Calculated properties

- ScHf2Si2 [P4/mbm], (100) surface, 7.0 Å film: r2SCAN+SOC workfunction 3.67 eV
- Ba4ScBi3O12 [Im-3m], Pb replacing Bi (PbBi), 1 out of 6: DFT-r2SCAN unit-cell edge length a 8.553 Å, mean distance between the dopant and its 6 nearest neighbours 2.153 Å, relative change in mean atomic volume -0.616 %
- MnZn2WO6 [R3], Bi substituting for Mn, 1 in 4: DFT-PBEsol (remark: not the ground state) substitution energy E_sub 2.08 eV
- Rb2NaRhCl6 [P-3m1], (10-10)-oriented surface, 18.0 Å thick layer: DFT-PBEsol IP 5.20 eV
- Hf2Au2In [P42/mnm], (101)-oriented surface, 10.2 Å thick layer: r2SCAN+rVV10+SOC workfunction 4.06 eV
- TaCoNi [I4mm]: MVS DOS within ~0.2 eV of EF 0.996 states/eV per atom, mean magnitude of the group velocity on the Fermi surface 1.718 10⁵ m/s, spin polarisation near the Fermi level -52.44 %, largest local spin magnetic moment μ_spin 1.053 μB
- Bi2GeO5 [Cm], N replacing O (NO) (site 3 of 4), 1 out of 20: DFT-HSE06 theoretical width of the largest electronic gap close to EF 1.756 eV, theoretical highest occupied to lowest unoccupied eigenvalue gap 0.494 eV, net spin magnetic moment per cell 1 μB, largest local spin magnetic moment μ_spin 0.482 μB [expt.: Bi2GeO5 (orthorhombic, Cmc21): optical gap 3.35 eV (powder, nanostructure, from absorption edge near 370 nm, nanosheet microflowers, UV-vis diffuse reflectance)]
- FeTi2Si2 [P4/mbm]: HISS theoretical VBM–CBM gap 0.00 eV
- tetragonal lead titanate [P4mm], Ta replacing Pb (TaPb), 1 out of 8: DFT-r2SCAN unit-cell edge length a 3.906 Å, c 4.287 Å, relative change in mean atomic volume -1.269 %
- SbInSeTe2 [R3m], two-dimensional (2D) nanosheet, 2-layer: DFT (LDA) cleaving energy 0.31 J m⁻²
- Pd3Se [Cmcm], (110)-oriented surface, 4.5 Å thick layer: r2SCAN+SOC (remark: doubtful: it includes the strain energy of another functional's geometry) surface energy σ 1.14 J m⁻²
- Sr2Sn3O8 [C2/m]: DFT (LDA) (remark: doubtful) hole effective mass (harmonic mean over directions) 6.189 m0
- Ba2IrZn6 [P-3m1]: DFT-r2SCAN formation enthalpy -0.18 eV per atom
- MgHfFe4 [F-43m]: PBEsol+DMFT largest long-lived d-shell local moment in the paramagnetic state 1.231 μB, largest instantaneous d-electron local moment 2.114 μB
- MgCo [Fd-3m], neutral interstitial N (N_i), 24-atom host supercell: DFT-HSE06 (remark: doubtful) net spin magnetic moment per cell 22.09 μB
- Ti2Pt2S6TeSe [P1]: rVV10 average volume per atom 20.9 Å3/atom
- ZrTiAg [P4/nmm], (001)-oriented surface, 9.3 Å thick layer: DFT-r2SCAN DOS within ~0.2 eV of EF 1.150 states/eV per atom
- IrRh2Pt [R-3m]: SevenNet-0 (machine-learned potential) average volume per atom 14.7 Å3/atom
- PdPt5Cu4 [P2/m]: DFT-r2SCAN theoretical VBM–CBM gap 0.00 eV
- Ta2WMoS8 [P-6m2]: r2SCAN+D3(BJ) DOS within ~0.4 eV of EF 0.326 states/eV per atom
- Y4Co2In3Ga [Cm]: DFT-PBEsol average distance from Ga to its 3 nearest neighbors 2.749 Å, average distance from In to its 3 nearest neighbors 2.754 Å
- Ca2Pt2GaSn3 [Cm], neutral Ga-on-Pt antisite (GaPt) (next to 3 Ca, 2 Ga and 4 Sn), 32-atom host supercell, chemical potentials taken from the elemental phases: vdW-DF3-opt1 (remark: doubtful: it includes the strain energy of another functional's geometry) defect formation energy 1.54 eV
- MnFe2Ni3 [P4/mmm]: WC (remark: doubtful: it includes the strain energy of another functional's geometry) formation enthalpy -0.03 eV per atom
- PdNb2Te4Se2 [Cm]: r2SCAN-L (remark: doubtful: it includes the strain energy of another functional's geometry) ΔH_mix relative to PdNb2Se6 (C2/m) and PdNb2Te6 (C2/m) 2.166 meV/atom